Calculated properties

At the HSE06 level, V(S)⁰ (site 1 of 2) in GaIn3S6 in R3 (simulation box of 30 atoms) shows a calculated largest spacing between adjacent energy levels near the Fermi level of 1.549 eV and a calculated highest occupied to lowest unoccupied eigenvalue gap of 1.549 eV. According to PBEsol, a (0001) film of Pb (about 12 Å thick, with Ge for the outermost Pb) has a mean density of states in a window of roughly ±0.2 eV centred on EF of 0.468 states/eV per atom. At the PBE level, delafossite CrAgO2 in R-3m (remark: not the ground state) shows a highest spin magnetic moment among all atomic sites of 2.822 μB. According to PBEsol, Sr2HfNbO6 in P4/mmm has a lattice parameter a of 4.058 Å, a unit cell dimension c of 8.129 Å, a ρ of 6.732 g/cc, an average nearest-neighbor distance ⟨dNN⟩ of 2.188 Å and an average bond length from Hf to its 6 closest atoms of 2.039 Å.